Calculated properties

Crystal  Symmetry  expt.  Functional  Result
V2IrC  P63/mmc  -  r²SCAN  calculated density 11.16 g cm⁻³; energy relative to the most stable decomposition products 10 meV atom⁻¹; cohesive energy Ec 6.64 eV per atom; D(EF) 0.62 per eV per atom
Ti4Pd15Au  P4/mmm  -  r²SCAN  calculated density 11.03 g cm⁻³; energy relative to the most stable decomposition products -4 meV atom⁻¹; cohesive energy Ec 4.75 eV per atom; D(EF) 0.28 per eV per atom
Ag2TiTeO6  R3  -  r2SCAN+rVV10  calculated density 6.24 g cm⁻³; energy relative to the most stable decomposition products 2 meV atom⁻¹; cohesive energy Ec 4.60 eV per atom
BaPo  Fm-3m  density 6.3 g/cm³ (halite type)  r²SCAN  calculated density 6.16 g cm⁻³; energy relative to the most stable decomposition products -281 meV atom⁻¹; cohesive energy Ec 3.99 eV per atom
tetrasulfur tetranitride  I-42m  S4N4 (P21/c): density 2.22 g/cm³  r²SCAN  calculated density 1.88 g cm⁻³; energy relative to the most stable decomposition products 621 meV atom⁻¹; cohesive energy Ec 3.26 eV per atom
Y4ThN5  I4/mmm  -  r²SCAN  calculated density 7.15 g cm⁻³; energy relative to the most stable decomposition products 13 meV atom⁻¹; cohesive energy Ec 6.54 eV per atom; D(EF) 0.14 per eV per atom
La2SeCl2  R-3m  -  r2SCAN+D4  calculated density 4.80 g cm⁻³; energy relative to the most stable decomposition products 25 meV atom⁻¹; D(EF) 0.45 per eV per atom
MgAuInSe3  Cm  -  r2SCAN+rVV10  calculated density 5.88 g cm⁻³; energy relative to the most stable decomposition products 108 meV atom⁻¹; cohesive energy Ec 3.42 eV per atom
La5IrSe4  I4/mmm  -  r2SCAN+rVV10  calculated density 7.15 g cm⁻³; energy relative to the most stable decomposition products 22 meV atom⁻¹; cohesive energy Ec 5.90 eV per atom; D(EF) 0.59 per eV per atom
ordered MgTe0.8S0.2  I-4  -  r2SCAN+rVV10  calculated density 3.57 g cm⁻³; energy relative to the most stable decomposition products 28 meV atom⁻¹; cohesive energy Ec 3.35 eV per atom
ordered ZnSe0.8S0.2  R3m  -  r²SCAN  calculated density 5.07 g cm⁻³; energy relative to the most stable decomposition products 8 meV atom⁻¹; cohesive energy Ec 2.91 eV per atom
MnIn2F6  Imma  -  r2SCAN+U  calculated density 3.93 g cm⁻³; energy relative to the most stable decomposition products 41 meV atom⁻¹